{"formula": "Mg2CoH6", "sg": "P42/mnm", "xc": "r²SCAN", "555 nm reflectivity contrast between light polarizations [points]": 7}
{"formula": "Sr8TiSb", "sg": "P4/nmm", "case": "wavelength: 555, thickness: 10", "xc": "r²SCAN", "555 nm reflectivity contrast between light polarizations [points]": 2}
{"formula": "MgZr2N3", "sg": "C2/c", "xc": "r²SCAN", "555 nm reflectivity contrast between light polarizations [points]": 16}
{"formula": "Ti3O2NF3", "sg": "Cmmm", "xc": "r²SCAN", "555 nm reflectivity contrast between light polarizations [points]": 37}
{"formula": "Al2WCN2", "sg": "P3m1", "xc": "r²SCAN", "555 nm reflectivity contrast between light polarizations [points]": 16}
{"formula": "YZrN2", "sg": "Fd-3m", "xc": "r²SCAN", "555 nm reflectivity contrast between light polarizations [points]": 0}
{"formula": "Mg13GeO12", "sg": "R-3m", "xc": "r²SCAN", "555 nm reflectivity contrast between light polarizations [points]": 2}
{"formula": "Cs5Na4Bi", "sg": "P4/m", "case": "wavelength: 555, thickness: 200", "xc": "r²SCAN+rVV10", "555 nm reflectivity contrast between light polarizations [points]": 16}
{"formula": "Ti4Ge2N7", "sg": "P-3m1", "xc": "r²SCAN", "555 nm reflectivity contrast between light polarizations [points]": 0}
{"formula": "Cu2SeS", "sg": "P4/nmm", "xc": "r²SCAN", "555 nm reflectivity contrast between light polarizations [points]": 3}
{"formula": "CaNi8F24", "sg": "Pm-3", "case": "wavelength: 555, thickness: 200", "xc": "r²SCAN", "555 nm reflectivity contrast between light polarizations [points]": 0}
{"formula": "cubic perovskite SrNbO3", "sg": "Pm-3m", "xc": "r²SCAN", "555 nm reflectivity contrast between light polarizations [points]": 0}